crystal & system & theory & remark & XPS chemical shift of Ru 3d5/2 from the substrate component [eV] \\
\hline
bare RuAl(110) & surface Ru atom (bonded to 6 Al and 4 Ru, and to Cl and Ga of the adsorbate; 0.2 Å above the adsorbate-free surface's top heavy atom) beside reacted GaCl3 (split into ClGa (on Ru) and 2 × Cl (on Al and Ru)), coverage 1.00 per nm² & PBEsol ΔSCF on r2SCAN+rVV10 geometries & its lab check passed, but had no case like this; other products may be lower & 0.12 \\